When a surface O atom (bonded to Si, and to Al of the adsorbate; accepting an H bond from N; 0.1 Å below the adsorbate-free surface's top heavy atom) beside intact adsorbed AlMe2Cl on β-Si3N4(0001) with 6.0 OH and 6.0 NH per nm² (coverage 0.67 per nm²) is calculated with HSE06 ΔSCF on r²SCAN+rVV10 geometries (remark: its lab check passed, but had no case like this; the surface is metastable, as it has a lower form; a bond of the surface opens), the O 1s BE (vs. E_vac of the adsorbate-free surface, one-point calibration to experiment) is 536.25 eV.

When an N atom (in C16H40N4Ta; bonded to H, 2 C and Ta; donating an H bond to O) of reacted Ta(NtBu)(NEt2)3 (turned into C16H40N4Ta (with H from the slab, on O)) on hydroxylated monoclinic HfO2(-111) surface (2.3 terminal OH/nm², 2.3 bridging OH/nm²) (coverage 0.57 per nm²) is calculated with HSE06 ΔSCF on r²SCAN+rVV10 geometries (remark: its lab check passed, but had no case like this; other products may be lower), the N 1s BE (vs. E_vac of the adsorbate-free surface, one-point calibration to experiment) is 404.51 eV.